Computed values

Within r²SCAN+U, Ni(OH)F (space group Pmn2_1) is found to have a maximum altermagnetic splitting ΔE_max of 0.22 eV, an average altermagnetic spin splitting of 0.033 eV and an energy of the lowest non-altermagnetic order relative to the lowest altermagnetic order of 7.8 meV per magnetic atom.